Crystal  Symmetry  Method  Result
Cu2C3S3  #2  DFT-r2SCAN  Cu root mean square displacement (1D RMSD) at 298 K 0.146 Å; C root mean square displacement (1D RMSD) at 298 K 0.095 Å; S root mean square displacement (1D RMSD) at 298 K 0.112 Å
Ge2B2O5  P1  DFT-HSE06  optical permittivity ε_opt 3.54; index of refraction 1.88; optical birefringence 0.043; reflectivity below the band gap 0.094; electronic polarisability 12.0 Å³ per formula unit